Calculated properties

r2SCAN run on TaRu7 (P-6m2) finished: bulk modulus K = 313 GPa
r2SCAN+rVV10 run on orthorhombic Ca3AsN finished: bulk modulus K = 67 GPa